crystal & symmetry & case & functional & remark & result & measured \\
\hline
(010)-oriented ScYLa$_2$O$_6$ surface & Cm & slab thickness = 5.6 Å & optB88-vdW & - & conduction band minimum below the vacuum level 0.87 eV & - \\
cubic barium zirconate & Pm$\bar{3}$m & Fe dopant on a Zr site (Fe$_{\mathrm{Zr}}$), 14.3% Fe doping & GGA-PBE & doubtful: the run may have ended in a false, metastable or unconverged electronic or spin state & net μ$_{spin}$ per cell 2 μB; largest atomic spin magnetic moment 1.819 μB & - \\
Al4P3As & Amm2 & Pb substituting for Al (next to 1 As and 3 P), 1 in 16 & rSCAN & doubtful: it includes the strain energy of another functional's geometry & substitution energy 2.69 eV & - \\
rutile-type ruthenium(IV) oxide & - & neutral O self-interstitial (O$_{\mathrm{i}}$), 24-atom host supercell, Ru-rich regime & GGA-PBEsol & - & ΔE$_f$ 4.56 eV & - \\
(11$\bar{2}$0)-oriented GaBP$_2$ surface & P3m1 & slab thickness = 5.2 Å & GGA-PBEsol & - & conduction band minimum below the vacuum level 5.31 eV & - \\
MoW$_2$ & P$\bar{3}$m1 & neutral Mo-on-W antisite (Mo$_{\mathrm{W}}$), 27-atom host supercell, Mo-rich regime & r²SCAN+SOC & doubtful: it includes the strain energy of another functional's geometry & ΔE$_f$ 0.01 eV & - \\
zinc-blende CdS & F-43m & (110) surface, 8.4 Å film & PW91 & doubtful: it includes the strain energy of another functional's geometry & surface energy per unit area 0.35 J m⁻² & - \\
(11$\bar{2}$0)-oriented N-phase sodium niobate surface & - & slab thickness = 11.0 Å & PBE0@PBE & - & IP 8.05 eV & - \\
(100)-oriented Pt$_2$ThSi$_2$ surface & P4/nmm & slab thickness = 6.4 Å & DFT-LDA & doubtful: it includes the strain energy of another functional's geometry & surface energy per unit area 1.80 J m⁻² & - \\
Cd3SSeTe & Imm2, #44 & (100) surface, 6.6 Å slab & PBE0@PBE & - & theoretical minimum vertical band gap 2.644 eV & - \\
(100)-oriented orthorhombic nickel monosilicide surface & Pnma & slab thickness = 10.3 Å & GGA-PBE & - & work function φ 4.82 eV & NiSi (Pnma): work function = 4.84 eV (approximate value) \\
(10$\bar{1}$0)-oriented hcp iridium surface & P6$_3$/mmc & slab thickness = 11.9 Å & GGA-PBE & - & density of states within about 0.2 eV of the Fermi energy 1.422 states/eV per atom & - \\
beta-BaFe2S4 & I4/m & neutral Ba vacancy, 28-atom cell, from the pure elements & WC & doubtful: it includes the strain energy of another functional's geometry & ΔE$_f$ 6.34 eV & - \\
(11$\bar{2}$0)-oriented NiCoSi$_4$ surface & R$\bar{3}$m & slab thickness = 3.8 Å & rev-vdW-DF2 & - & density of states within about 0.2 eV of the Fermi energy 0.498 states/eV per atom & - \\
boron arsenide & P3m1 & 2D sheet, 3L & HSE06@PBE & - & conduction band minimum below the vacuum level 4.16 eV & - \\
chalcopyrite AgAlSe2 & I-42d & Hg substituting for Al, 1 in 8 & RPBE & doubtful: it includes the strain energy of another functional's geometry & substitution energy 2.64 eV & - \\